Simulation summary

[optB88-vdW] orthorhombic SnO (Pmn21), nanosheet, 2L: ionization potential = 5.39 eV [expt.: SnO (P4/nmm): ionisation energy = 4.65 eV (film, p-type, measured in air, photoelectron spectroscopy in air)]
[PET-OMat-S (machine-learned potential)] monoclinic Nb4Hf2B3C2 (C2): shear modulus (Hill average) = 139.1 GPa, Young's modulus (Hill average) = 338.1 GPa, highest zone-centre vibration of the computed cell = 679.0 cm⁻¹, energy of mixing from Hf2Nb4C5 and Hf2Nb4B5 in the C2 structure = -17.82 meV/atom
[DFT-r2SCAN] hexagonal NbTaN2 (P-6), C_N, on 1 of 18 sublattice sites: substitution energy = 1.52 eV
[DFT-r2SCAN] (10-10) rhombohedral Al2S3 surface (R-3c), 3.5 Å thick: surface energy = 0.18 J/m2
[DFT-r2SCAN] Nb2TaCN2 (I4mm), (110) surface, 8.8 Å film: surface energy = 1.35 J/m2
[DFT-PBE] (100) tetragonal Rb2SiBrI5 surface (I4mm), 15.8 Å thick: ionization potential = 5.39 eV
[RPBE] FeB-type HfSi (Pnma), (100) surface, 3.4 Å film: work function = 2.54 eV
[DFT-PBE] (100) orthorhombic NiRu5 surface (Pmn21), 4.1 Å thick: mean distance to the nearest neighbour = 2.458 Å, distance between the film's outermost nuclei = 2.550 Å, shortest distance between two atoms = 2.387 Å
[HSE06@PBE] zinc-blende ZnS (F-43m), (110) surface, 5.7 Å film: calculated smallest direct gap = 3.606 eV [expt.: bulk ZnS (β, F-43m): band gap = 3.6 eV (0 K)]
[rev-vdW-DF2] orthorhombic SnGeSe2 (Pmc21), nanosheet, 3L: cleavage energy = 0.53 J/m2
[DFT-PBEsol] tetragonal In4PAs3 (P-4m2), Cd_In (next to 2 As and 2 P), on 1 of 16 sublattice sites: lattice constant a = 4.252 Å, lattice constant c = 12.13 Å, mean distance from the doped site to its 4 nearest neighbours = 2.586 Å, change in volume per atom = -0.405 %
[vdW-DF-cx] InGaAsSb (P3m1), (11-20) surface, 4.3 Å film: ionization potential = 5.12 eV
[DFT-PBE] orthorhombic TiHfSi4 (Amm2), Zr_Hf, on 1 of 9 sublattice sites: substitution energy = -0.29 eV
[DFT-PBE] tetragonal Hg2STe (P-4m2), neutral V_Hg, 32-atom supercell at -0.5% (001) epitaxial strain (remark: doubtful): net spin moment of the cell = 0.310 μB, largest spin moment on one atom = 0.037 μB
[DFT-PBE] trigonal ZnCdTe2 (P3m1), As_Te (next to 3 Cd and 1 Zn), 12.5% As substitution: lattice constant a = 4.428 Å, lattice constant c = 7.427 Å, mean distance from the doped site to its 4 nearest neighbours = 2.575 Å, change in volume per atom = -3.154 %
[DFT (LDA)] W2GeSi3 (Fdd2), As substituting for Si (next to 3 Ge, 2 Si and 5 W), 1 in 12: lattice constant a = 6.459 Å, lattice constant b = 6.453 Å, lattice constant c = 15.81 Å, mean distance from the doped site to its 10 nearest neighbours = 2.666 Å, change in volume per atom = 0.968 %
[r2SCAN+D3(BJ)] monoclinic GaSe (C2/m), nanosheet, 3L: cleavage energy = 0.28 J/m2
[DFT-PBE] InP, (110)-oriented slab, thickness ≈ 8 Å, Ga substituted for the outermost In: calculated band gap = 0.00 eV
[PET-OMat-S (machine-learned potential)] cubic Ag3Ni (Pm-3m): formation energy = 0.17 eV/atom
[DFT-r2SCAN] triclinic Zr3CN2 (P-1): density of states within about 0.4 eV of the Fermi level = 0.273 states/eV per atom
[HSE06@PBE] (11-20) trigonal ZnCd2S2Se surface (P3m1), 8.3 Å thick: electron affinity = 4.04 eV
[DFT-PBEsol] tetragonal ReWO6 (P4/mmm), neutral V_O (next to 1 Re and 1 W), supercell size: 32 atoms: density of states within about 0.4 eV of the Fermi level = 0.250 states/eV per atom
[DFT-PBE] (11-20) trigonal Na3ClI2 surface (P-3m1), 6.6 Å thick: ionization potential = 5.55 eV
[HSE06@PBE] monoclinic BiSbSeTe2 (P21/m), nanosheet, 1L: calculated band gap = 1.29 eV